Simulation summary

We ran DFT (PBEsol) on orthorhombic Zn4SnO5 in Imm2, #44 and found that its energy of formation is -1.3 eV per atom. When monoclinic ordered Ta0.5Nb0.5Bi in Cm, #8 is calculated with PET-OMAD-S (machine-learned potential), the energy of formation is 0.4 eV per atom. We ran DFT-LDA on InBi in Pmmn and found that its energy of formation is 0.0 eV per atom. We ran DFT (PBEsol) on orthorhombic Zr2NbCN2 in Immm, #71 (remark: doubtful: it includes the strain energy of another functional's geometry) and found that its energy of formation is -1.5 eV per atom.